Computed values

Ca2SnSiAs4 (I-4) was studied in r²SCAN, where its formation energy equals -0.65 eV atom⁻¹.